Calculated properties

With r²SCAN molecular dynamics, we obtain for one impact of a neutral 5 eV Cl atom on amorphous SiO2 with 1.4 free OH per nm² (incident along the normal, aimed at a point 0.1 Å from the highest Si atom, on a line that passes 1.28 Å from O at the top and 1.96 Å from H 0.1 Å above the top, slab at 0 K) (remark: one trajectory, not a mean; a learned potential made the glass) a greatest depth of the Cl (below the host's highest atom, negative above it) of -0.78 Å, a closest approach of the projectile to any H atom of 2.19 Å, a closest approach of the projectile to any O atom of 1.94 Å and a closest approach of the projectile to any Si atom of 1.90 Å.